## CuGd₁₂In₃O₂₄(0001) surface (space group R3̄, no. 148)
r2SCAN results
work function: 5.46 eV

## GaInOs(113) surface (space group Fdd2, no. 43)
r²SCAN+rVV10 results
remark: may be polar
surface energy: 1.52 J/m²